formula; system; method; length of the defect's N-Zr bond [Å]
hexagonal La₂O₃; nearest-neighbor N_O–Zr_La pair, charge state 0, on a 4-coordinated O site, C_3v site symmetry; PBEsol at r2SCAN's lattice; 1.964